| Compound | Space group | Method | Result |
|---|---|---|---|
| Sc2Ni2Sn3 | Cmcm | r2SCAN meta-GGA | σ<sub>abs</sub>/V for a small spherical nanoparticle in water at λ = 400–700 nm 13 μm²/μm³; σ<sub>abs</sub>/V for a small spherical nanoparticle in water at λ = 700–1350 nm 5.4 μm²/μm³ |
| RhNi<sub>9</sub>Cr<sub>2</sub> | P4/mmm, tetragonal | r2SCAN meta-GGA | ħω_p 3.92 eV; √⟨v_F²⟩ 2.52 ×10⁵ m/s; ρ·λ 9.53 ×10⁻¹⁶ Ω m²; plasma frequency along the direction where it is lowest 3.22 eV; largest principal plasma frequency 4.23 eV; ρ<sub>0λ</sub> along the best axis 8.21 ×10⁻¹⁶ Ω m² |
| Zn<sub>2</sub>Mg<sub>2</sub>Ca<sub>3</sub> | C2/m, monoclinic | r2SCAN meta-GGA | bulk modulus 32 GPa |
| Pd<sub>14</sub>CrZr | P4/mmm, tetragonal | r2SCAN meta-GGA | E<sub>f</sub> -0.27 eV atom⁻¹ |